CH3-Si(111) (every atop Si site bearing one CH3), etch step (*Si)3Si(CH3) + H2O(g) → (*Si)2Si(CH3)(OH) + *SiH (H2O breaking the Si-Si back bond), 1.15 nm² cell; r²SCAN+rVV10 (remark: this method missed its lab check on barriers); intrinsic activation barrier (referenced to the adsorbed reactants): 2.69 eV; ΔE_TS vs. isolated reactants: 2.56 eV; reverse activation barrier: 1.83 eV; ΔE‡_overall (maximum of E_j − E_i with state j after state i): 2.69 eV
silanol-terminated SiO2(101) in the α-cristobalite structure, α_OH = 4.9 OH/nm² (single silanols only), reaction O-H* + ZrCl4 → O-ZrCl3* + HCl (first ligand exchange), 1.63 nm² cell; r²SCAN+rVV10 (remark: this method missed its lab check on barriers; a lower path may exist; the saddle may be that of another motion); transition-state energy relative to the adsorbed state: 0.67 eV; energy of the transition state above the separated reactants: -0.51 eV; E_a,rev (from an intermediate): 0.29 eV; maximum uphill energy along the full pathway through desorption, from any state to any later one: 0.75 eV
clean Mo(110), reaction C6H17N2Si* + H2O → SiMe2(NMe2)2 + OH* at a full inhibitor layer of bis(dimethylamino)dimethylsilane (bound by SiMe2(NMe2)2 → SiC6H17N2* + ½ H2; 2.0 per nm²), 1.54 nm² cell; RPBE//r²SCAN+rVV10 (remark: r2SCAN+rVV10 missed its lab check on layers' densities and losses; includes a rearrangement of the surface); ΔE‡ (from the adsorbed state): 0.48 eV
clean W(110), reaction [CH3O3S]* + Hf(NMe2)4 → NMe2* + [CH3O3S]Hf(NMe2)3* (Hf(NMe2)4 = tetrakis(dimethylamido)hafnium) at a full inhibitor layer of methanesulfonic acid (bound by MeSO3H → CH3SO3* + ½ H2; 6.1 per nm²), less one molecule per cell,, 1.48 nm² cell; rev-vdW-DF2//r²SCAN+rVV10 (remark: not checked against measurements; a lower path may exist; an unconfirmed saddle; its electronic state is in doubt); ΔE‡ (from the adsorbed state): 2.47 eV